clean (110) surface of molybdenum, surface Mo atom (bonded to 2 H and 10 Mo, and to Se of the adsorbate; 0.1 Å above the adsorbate-free surface's top heavy atom) beside reacted H2Se (split into Se (on Mo) and 2 × H (on Mo)), 0.89 nm⁻² coverage | PBEsol ΔSCF on r2SCAN+rVV10 geometries (remark: its lab check passed, but had no case like this; other products may be lower) | BE(Mo 3d5/2) relative to the Fermi edge with single-line experimental calibration 227.95 eV | molybdenum 3d5/2 core-electron binding energy shift (ΔCEBE) from the same level in the substrate 0.05 eV